DFT results

Crystal  Symmetry  Case  lab value  Functional  Result
CeMg3Al5  Imma  -  -  DFT-PBE  theoretical density 3.15 g/cc; energy relative to the most stable decomposition products 45 meV/atom; E_coh per atom 3.04 eV/atom; DOS at E_F 0.95 per eV per atom
O'3-sodium nickel oxide  C2/m  -  density = 4.72 g/cm³ (monoclinic low-temperature form)  r2SCAN+rVV10  theoretical density 4.89 g/cc; energy relative to the most stable decomposition products -37 meV/atom; E_coh per atom 4.38 eV/atom
Pt2Al3  P-3m1  -  Pt2Al3 (phase not stated): density = 9.862 g/cm³ (phase stable below 1794 K, X-ray)  DFT-r2SCAN  theoretical density 9.82 g/cc; E_coh per atom 5.51 eV/atom; DOS at E_F 0.17 per eV per atom
Hf3Fe2Si3  Cmcm  -  -  DFT-r2SCAN  theoretical density 9.81 g/cc; DOS at E_F 0.32 per eV per atom
Ca3Cu3ZnGa  Cmc2_1  -  -  DFT-r2SCAN  theoretical density 4.50 g/cc; energy relative to the most stable decomposition products 32 meV/atom; E_coh per atom 3.02 eV/atom; DOS at E_F 0.54 per eV per atom
NiVO3  P-1  -  -  r2SCAN+U  theoretical density 5.32 g/cc
CsLiTe  Cmce  -  -  DFT-r2SCAN  theoretical density 3.78 g/cc; energy relative to the most stable decomposition products 27 meV/atom; E_coh per atom 2.74 eV/atom
LiScTe2  I-42d  -  -  r2SCAN+rVV10  theoretical density 3.83 g/cc; E_coh per atom 3.88 eV/atom
CaOs2B2  I4/mmm  -  -  DFT-PBE  theoretical density 9.16 g/cc; energy relative to the most stable decomposition products 48 meV/atom; E_coh per atom 6.49 eV/atom; DOS at E_F 0.61 per eV per atom
NaRh6AlSi3  P-6m2  -  -  DFT-r2SCAN  theoretical density 7.89 g/cc; energy relative to the most stable decomposition products 95 meV/atom; E_coh per atom 5.38 eV/atom; DOS at E_F 0.61 per eV per atom
In2AlN3  Cmc21  -  -  DFT-r2SCAN  theoretical density 6.08 g/cc; energy relative to the most stable decomposition products 12 meV/atom; E_coh per atom 4.39 eV/atom
Lu2CuTiO6  Pmc2_1  -  -  r2SCAN+U  theoretical density 7.64 g/cc
LiMo2O4  C2/m  -  -  r2SCAN+rVV10  theoretical density 6.06 g/cc; E_coh per atom 5.69 eV/atom
Y2CuBr  R-3m  -  -  DFT-r2SCAN  theoretical density 5.26 g/cc; energy relative to the most stable decomposition products 106 meV/atom; E_coh per atom 4.12 eV/atom; DOS at E_F 0.81 per eV per atom
Mg5BeN4  Pm  -  -  DFT-r2SCAN  theoretical density 2.71 g/cc; E_coh per atom 4.03 eV/atom
NiAs-type zirconium monotelluride  -  -  -  DFT-r2SCAN  theoretical density 7.53 g/cc; energy relative to the most stable decomposition products 82 meV/atom; E_coh per atom 4.94 eV/atom; DOS at E_F 0.38 per eV per atom
Rb2Ge4O9  C2/m  -  -  DFT-r2SCAN  theoretical density 4.59 g/cc; E_coh per atom 4.62 eV/atom
NbNiAl  F-43m  -  -  DFT-r2SCAN  theoretical density 6.25 g/cc; E_coh per atom 5.30 eV/atom
NaCl-type holmium bismuthide  -  -  -  r2SCAN+rVV10  theoretical density 10.19 g/cc; energy relative to the most stable decomposition products -274 meV/atom; DOS at E_F 0.12 per eV per atom
Mo2ReO6  P4_2/mnm  no spin  -  DFT-r2SCAN  theoretical density 8.09 g/cc; E_coh per atom 5.86 eV/atom; DOS at E_F 0.259 per eV per atom
MoTeSe  R3m  -  -  r2SCAN+rVV10  theoretical density 7.24 g/cc; energy relative to the most stable decomposition products 30 meV/atom; E_coh per atom 4.24 eV/atom; DOS at E_F 0.03 per eV per atom
Li2CoO2(O2)  P-3m1  -  -  r2SCAN+U  theoretical density 3.94 g/cc; energy relative to the most stable decomposition products 20 meV/atom; DOS at E_F 0.10 per eV per atom
LaPt2Ge2  I4/mmm  -  -  DFT-r2SCAN  theoretical density 11.39 g/cc; energy relative to the most stable decomposition products 115 meV/atom; E_coh per atom 5.54 eV/atom; DOS at E_F 0.52 per eV per atom
Ca2Ni3Ge2Si2  P-4m2  -  -  DFT-r2SCAN  theoretical density 4.94 g/cc; energy relative to the most stable decomposition products 81 meV/atom; E_coh per atom 4.45 eV/atom; DOS at E_F 0.51 per eV per atom
Li3B2Cl9  P2_1  -  -  r2SCAN+rVV10  theoretical density 1.81 g/cc; energy relative to the most stable decomposition products 41 meV/atom; E_coh per atom 3.63 eV/atom
Ba5Ti3O11  Imm2  -  -  DFT-r2SCAN  theoretical density 6.02 g/cc; energy relative to the most stable decomposition products 58 meV/atom; E_coh per atom 6.18 eV/atom
Mg2SiS4  I-4  -  -  DFT-r2SCAN  theoretical density 2.18 g/cc; energy relative to the most stable decomposition products 94 meV/atom; E_coh per atom 4.08 eV/atom
Rb2Se3  Cmc2_1  -  -  r2SCAN+rVV10  theoretical density 4.10 g/cc; energy relative to the most stable decomposition products -39 meV/atom; E_coh per atom 2.92 eV/atom
iron vanadate  Cmmm  -  FeVO4 (phase not stated): density = 3.65 g/cm³ (crystalline phase)  r2SCAN+U  theoretical density 4.03 g/cc
Mg2PoTe  Pbam  -  -  r2SCAN+rVV10  theoretical density 4.58 g/cc; energy relative to the most stable decomposition products 19 meV/atom; E_coh per atom 3.01 eV/atom
CsThBrCl4  P2_1/c  -  -  r2SCAN+rVV10  theoretical density 4.05 g/cc; energy relative to the most stable decomposition products 24 meV/atom; E_coh per atom 4.42 eV/atom
Tl2Cd3Te4  P-3m1  -  -  r2SCAN+rVV10  theoretical density 6.84 g/cc; energy relative to the most stable decomposition products 38 meV/atom; E_coh per atom 2.49 eV/atom